GGA-PBEsol predicts that YMoO3 (Pnma) (remark: not the ground state) has a magnetization M of 0.1 μ_B/atom. HISS+SOC gives the (010) surface of Cs2Cd2OSe2 (C2/m) (4.3 Å film) a valence band maximum below the vacuum level of 3.7 eV. HSE gives a neutral ruthenium-on-iron antisite defect (Ru_Fe) in La2RuFeSi4 (Amm2) (32-atom cell) a near-Fermi-level density of states (DOS, window half-width ≈ 0.4 eV) of 0.357 states/eV per atom. BEEF-vdW predicts that Ti2ZnGe3 (Amm2) has a near-Fermi-level density of states (DOS, window half-width ≈ 0.2 eV) of 0.522 states/eV per atom. PET-OMat-S (machine-learned potential) predicts that Pt5Ni4 (I4/mmm) has an arithmetic mean of the Voigt and Reuss shear moduli of 75.59 GPa, a Young's modulus (Voigt–Reuss–Hill average) of 203.1 GPa, an elastic constant C11 of 329.5 GPa, an elastic constant C12 of 149.0 GPa, an elastic constant C13 of 181.3 GPa and an elastic constant C33 of 265.1 GPa. GGA-PBEsol gives cadmium substituting for silver (Cd_Ag) in Ti8Co3Ag (P4/mmm) (1 in 4) (remark: doubtful) a total spin moment m_s of the cell of 2.913 μ_B. HSE predicts that the (101) surface of Ti2Ag (I4/mmm) (11.3 Å film) has a work function Φ of 3.3 eV. HSE predicts that a (11-20) slab of Ti2GaN (about 9 Å thick (on the ordered crystal's own axes), with Fe for the outermost Ti) has a magnetization M of 0.4 μ_B/atom. HSE predicts that Sr4Cu4Sc3AlN4 (I4mm) has a volume per atom of 19 Å^3/atom. PET-OMat-S (machine-learned potential) predicts that Zr2WSi2 (P4/mbm) has a lowest Γ-point phonon frequency excluding acoustic modes (imaginary reported as negative) of 104.4 cm-1. r²SCAN gives Si substituting for Al (site 2 of 3) in Ga5Al3As8 (R3m) (1 in 9) a substitution energy E_sub of 2.2 eV. r2SCAN+D3(BJ) gives molybdenum substituting for tantalum (Mo_Ta) in NaBi2TaO6 (R3) (1 in 4) a total spin moment m_s of the cell of 1 μ_B.